HSE06+D3(BJ) gives ordered ScSBr₀.₅I₀.₅ (No. 25) a mean electron effective mass of 3.80 m_e.

HSE06 predicts that HgCdSe2 (Cm) (on the lattice of HgCdS2) has a calculated band gap of 0.89 eV.

r2SCAN gives CdLi₂SiSe₂STe (No. 8) (+1.6% isotropic strain within the (001) plane) a lattice constant a of 8.352 Å, a lattice constant b of 8.302 Å, a lattice constant c of 6.971 Å, a density of 3.958 g/cm³, a mean distance to the nearest neighbour of 2.358 Å and a shortest distance from Te to its first shell of neighbours of 2.522 Å.

mTASK gives CdCa₂O₃ (No. 71) a calculated band gap of 3.70 eV.

vdW-DF-cx gives Na2GeSeTe (P21/m) a mean electron effective mass of 0.26 m_e.

r2SCAN gives In3AlPSb3 (R3m) (on the lattice of Ga3AlPSb3) a calculated band gap of 0.00 eV.

LDA gives chalcopyrite ZnGeN₂ a calculated smallest direct gap of 1.698 eV. As measured, ZnGeN2 (orthorhombic, Pna21) has a band gap of 3.3 eV.

HSE06 gives Ti2Pb (P63/mmc) an elastic constant C44 of 50.54 GPa, a Poisson's ratio (Hill average) of 0.283, a longitudinal speed of sound in a polycrystal of 4.723 km/s, a transverse speed of sound in a polycrystal of 2.599 km/s and an elastic Debye temperature of 324.8 K.